{"compound": "bare monoclinic HfO2(001)", "system": "surface Hf atom (bonded to 5 O, and to 2 F of the adsorbate; 0.8 Å below the adsorbate-free surface's top heavy atom) beside intact adsorbed WF6, coverage 0.95 per nm²", "method": "HSE06 ΔSCF on r2SCAN+rVV10 geometries", "remark": "its lab check passed, but had no case like this; the surface is metastable, as it has a lower form; its calibration, in a metal, may not carry over; at best metastable, as a reacted form is lower; a bond of the surface opens; less sure for a transition metal in a compound", "Hf 4f7/2 binding energy (referenced to the vacuum level of the adsorbate-free surface, calibrated to one measured line) [eV]": 22.40}
{"compound": "pristine GaAs (110) facet", "system": "Hf atom (bonded to 4 N, and to As of the surface) of intact adsorbed Hf(NMe2)4, adsorption density 0.74 nm⁻²", "method": "r2SCAN ΔSCF on r2SCAN+rVV10 geometries", "remark": "its lab check passed, but had no case like this; its calibration, in a metal, may not carry over; less sure for a transition metal in a compound", "Hf 4f7/2 binding energy (referenced to the vacuum level of the adsorbate-free surface, calibrated to one measured line) [eV]": 20.97}
{"compound": "pristine Co(0001)", "system": "Hf atom (bonded to 4 Br, and to 3 Co of the surface) of intact adsorbed HfBr4, adsorption density 1.19 nm⁻²", "method": "PBEsol ΔSCF on r2SCAN+rVV10 geometries", "remark": "its lab check passed, but had no case like this; its calibration, in a metal, may not carry over; about the mean of a spin-split line; less sure for a transition metal in a compound", "Hf 4f7/2 binding energy (referenced to the Fermi level, calibrated to one measured line) [eV]": 15.42}